{"compound": "AlScY", "space_group": "Cmcm", "system": "(010)-oriented surface", "method": "r²SCAN+rVV10", "surface energy per unit area [J m-2]": 1.3}
{"compound": "Ta₂Bi₂CaO₉", "space_group": "Cmc2₁", "method": "r²SCAN+rVV10", "splitting between the lowest and next conduction bands at the conduction band minimum [eV]": 0.06, "minimum splitting between the top two valence bands near the VBM [eV]": 0.00, "smallest principal effective mass of holes [m₀]": 3.64, "largest principal effective mass of holes [m₀]": 5.04, "energy separation between the VBM and the opposite-spin valence band edge [eV]": 0.00, "splitting between the top two valence bands at the VBM [eV]": 0.35}